DFT results

Calculations on the aqueous conversion of [Bi(C3H4N2)2(H2O)6]³⁺ (dodecahedral, singlet, ligand bound by 2 ring N, protonated at ring N ×2) to [Bi(C3H4N2)2(H2O)5]³⁺ (pentagonal bipyramidal, singlet, ligand bound by 2 ring N, protonated at ring N ×2) (balanced by liquid water; ligand, in any protonation state: imidazole) with LC-ωPBE-D3(BJ)/SMD//B3LYP-D4 with no outer waters (remark: not checked against measurements) yield a standard Gibbs energy change at 25 °C of -8.1 kJ/mol.
With RPBE on rescaled r2SCAN geometries, we obtain for a free-standing 0.48 nm diameter [110] nanowire of Al3Hf (I4/mmm) (D022 structure, 6 atoms per repeat, as Al4Hf2, 300 K, current along the wire) (remark: not checked against measurements; partly reconstructed from the ideal cut) a ballistic conductance of 1.50 G₀, a ballistic conductance per cross-sectional area of 0.615 ×10¹⁵ S/m², a ratio to the bulk's ballistic conductance per area of 1.35, a ratio to the bulk's conductivity (at the same constant relaxation time) of 0.801 and a share of the ballistic conductance in the majority spin channel of 34 %.
With HSE06 on r2SCAN geometries, we obtain for a Ga atom (bonded to 5 O; to 4 O without the defect; 2.49 Å from the defect) at interstitial H (charge +1; as a hydroxyl; nearest metals Ga at 2.5 Å, In at 2.6 Å, Ga at 2.6 Å, Ga at 2.7 Å and In at 2.8 Å) in amorphous In-Ga oxide (In:Ga = 1:1) (remark: such values missed their lab check; a learned potential made the glass; includes a lasting rearrangement of the glass) a quadrupole coupling C_Q of ⁷¹Ga of 17.6 MHz.
With PBEsol on HSE06 geometries, we obtain for an O–S defect pair (O_P–S_P) in zinc-blende indium(III) phosphide (F4̄3m, #216) (charge +1, spin 1/2, about Cs symmetry, nucleus: In with 1 O at 2.31 Å, 2 P at 2.58 Å and 1 S at 2.72 Å, with the most spin) (remark: this charge is never the stable one) a net spin on the atom (in its Voronoi cell) of 0.125 electrons.